First-principles data

| Formula | Symmetry | Case | Functional | Remark | Result |
|---|---|---|---|---|---|
| MgAl | Pmma | - | DFT (PBEsol) | - | cell volume per atom 18.9 Å^3/atom |
| ordered Si0.5Ge0.125Sn0.375 | No. 8 | Bi_Ge center, 1 in 4 | rVV10 | doubtful: it includes the strain energy of another functional's geometry | ΔE_sub 0.91 eV |
| In2GaP3 | No. 156 | (11-20) surface plane, 4.1 Å film | PBE0@PBE | - | calculated minimum direct band gap 3.402 eV |
| ordered Hf0.75Zr0.25Se2 | No. 10 | - | HSE06@PBE | - | calculated largest eigenvalue gap in the neighborhood of the Fermi level 1.205 eV; calculated ε(lowest unoccupied) − ε(highest occupied) 1.205 eV |
| TaNbCN | P3m1 | - | DFT (r2SCAN) | - | DOS near EF (about ±0.4 eV) 0.497 states/eV per atom |
| ordered Al0.5Ga0.5Te | - | Pb_Ga center in a sheet, 20% Pb | r2SCAN+rVV10 | doubtful | ionisation energy 4.58 eV |
| ordered CdSe0.25Te0.75 | No. 156 | Sb_Te center (site 2 of 3), 8.33% Sb | DFT (PBE) | doubtful: the moment doesn't fit the electron count, so bands are partly filled on this k-mesh | total magnetization of the cell 0.556 μB; largest local magnetic moment (spin contribution) 0.103 μB |
| ordered Na0.5Li0.5Ag3 | No. 12 | - | DFT (PBE) | - | DOS near EF (about ±0.4 eV) 0.279 states/eV per atom |
| Zr2TiSnN4Cl4 | Fmm2 | Sb substituting for Zr, 1 in 6 | r2SCAN+D3(BJ) | - | total magnetization of the cell 1 μB; largest local magnetic moment (spin contribution) 0.109 μB |
| TiSnS4 | No. 12 | - | PBE+D3(BJ) | - | cell volume per atom 20.4 Å^3/atom |
| ordered Mg2Ge0.5Si0.5O4 | No. 156 | O_i[0] center, 28-atom cell, from the pure elements | PBE+D3 | doubtful: it includes the strain energy of another functional's geometry | E_form 1.65 eV |
| Si3CGe2 | I-4m2 | neutral Ge-on-Si antisite (next to 2 C), 30-atom cell | GFN1-xTB (tight binding) | - | DOS near EF (about ±0.4 eV) 0.095 states/eV per atom |